Simulation summary

Within optB88-vdW//rev-vdW-DF2, NH$_2$ adsorbed on Mo(321) with an F precoverage of 7.2 nm⁻² (1.11 nm² cell) (remark: the same calculation in rev-vdW-DF2 missed its lab check on clean surfaces) is found to have a formation energy (reference species: NH$_3$(g), H$_2$(g)) of -1.29 eV and an adsorption energy relative to that on the clean surface (positive = destabilized) of 0.45 eV.